First-principles data

## Y2Si2O7 (space group P21/m), (103) surface, ending in SiO2 over Y2O3, from the bulk band edges
HSE06 results
E_vac − E_VBM: 7.47 eV